A sheet of GaS was studied in HSE06@PBE, where its computed band gap equals 3.13 eV.
the (10-10) wurtzite GaN surface in P6_3mc, No. 186 (5.5 Å film) was studied in DFT-LDA, where its ionization potential equals 6.08 eV. As measured, GaN (P63mc) has an ionisation energy of 7.5 eV (p-type; sum of electron affinity and band gap).
A two-dimensional structure of InBiSe3 in P2_1/m, No. 11 (1 layer) was studied in PBEsol+D3, where its ionization potential equals 5.72 eV.
Within SCAN, the point defect Be_Al (site 2 of 2) in Al2Ga4SbAs5 in P3m1, No. 156 (25% Be) (remark: doubtful) is found to have a net spin moment of the cell of 0.333 μB and a largest spin moment on one atom of 0.055 μB.
A film with its surfaces parallel to the (110) planes of Ni2Ta (about 11 Å thick, with Al for the outermost Ni) was studied in GGA-PBE, where its density of states within about 0.2 eV of the Fermi level equals 0.764 states/eV per atom.
Within GGA-PBEsol, the neutral point defect Ti_W in WTi2Si6 in C222, No. 21 (36-atom cell) is found to have a mean outward shift of the defect site's first shell of neighbours of -0.013 Å and a largest shift of a host atom of 0.029 Å.
The point defect Bi_Se in delta-FeSe (1 in 16) was studied in GGA-PBEsol, where its density of states within about 0.4 eV of the Fermi level equals 1.156 states/eV per atom, its spin polarisation near the Fermi level equals -47.52 %, its net spin moment of the cell equals 40.98 μB and its largest spin moment on one atom equals 2.671 μB.
Within GGA-PBEsol, the (110) surface of Ti2GeSi3 in C2221 (11.9 Å film) is found to have a density of states within about 0.2 eV of the Fermi level of 0.573 states/eV per atom.
The point defect Sn_Al in AlCsO2 in Fd-3m, No. 227 (1 in 8) was studied in GGA-PBE, where its lattice constant a equals 8.305 Å, its mean distance from the doped site to its 4 nearest neighbours equals 2.063 Å and its change in volume per atom equals 3.588 %.
The (11-20) surface of CaAgGaSb2 in P3m1 (9.1 Å film) was studied in GGA-PBEsol, where its surface energy equals 0.47 J/m².
the (11-20) wurtzite SiGe surface in P6_3mc, No. 186 (7.9 Å film, hydrogen-capped) was studied in GGA-PBE, where its ionization potential equals 4.81 eV.
Within HSE, ZnYCsTe3 in Cmcm, No. 63 is found to have a computed band gap of 2.23 eV.
Within GGA-PBEsol, the neutral point defect Al_In in InAlN2 in R-3m, No. 166 (28-atom cell, from the pure elements) is found to have a defect formation energy of -2.60 eV.
A film with its surfaces parallel to the (0001) planes of Ga2O3 (about 9 Å thick, with Lu for the outermost Ga) was studied in GGA-PBE, where its electron affinity equals 1.31 eV.
Within DFT-LDA, the (001) diamond cubic Si surface in Fd-3m, No. 227 (9.5 Å film, hydrogen-capped) is found to have a computed smallest direct gap of 1.173 eV. In the lab, bulk Si (Fd-3m) shows a smallest direct gap of 3.4 eV (298 K, at Γ).
the (0001) SnO2 surface in P3_121, No. 152 (6.4 Å film) was studied in HSE06@PBE, where its ionization potential equals 9.38 eV. In the lab, SnO2 (P42/mnm) shows an ionisation energy of 8.6 eV.
Within GGA-PBEsol, the (010) surface of HfNb2CN2 in Imm2 (8.8 Å film) is found to have a mean distance to the nearest neighbour of 2.149 Å, a distance between the film's outermost nuclei of 6.852 Å and a shortest distance between two atoms of 2.087 Å.
Within GGA-PBEsol, ReWO6 in P4/mmm, No. 123 is found to have a density of states within about 0.4 eV of the Fermi level of 0.171 states/eV per atom.
Within GGA-PBEsol, a neutral Cu-on-Se antisite in BaCu2Se2 in I4/mmm (25-atom cell, from the pure elements) is found to have a defect formation energy of 3.10 eV.
Within GGA-PBEsol, a (010) film of PbTe (about 8 Å thick, with Se for the outermost Te) is found to have an ionization potential of 4.83 eV.
Within PET-OMat-S (machine-learned potential), the neutral point defect V_Ga (next to 5 Al and 7 Ga) in AlGa in Pm, No. 6 (32-atom cell, Ga-rich) is found to have a defect formation energy of 0.24 eV.
Within MACE-MPA-0 (machine-learned potential), Al2GaInSb4 in P222, No. 16 (remark: doubtful: the cell is unstable against strain in DFT) is found to have a bulk modulus of 48 GPa.
the (11-20) Ti2N surface in R-3m, No. 166 (6.0 Å film) was studied in PET-MAD-S 1.6 (machine-learned potential), where its surface energy equals 3.04 J/m².
the (100) YLaSi surface in I4/mmm, No. 139 (6.7 Å film) was studied in optB88-vdW, where its density of states within about 0.2 eV of the Fermi level equals 1.410 states/eV per atom.